DFT results

At the PBE level, LaPbAlZrO$_6$ in F-43m shows a hole mass (harmonic mean over directions) of 0.907 m_e.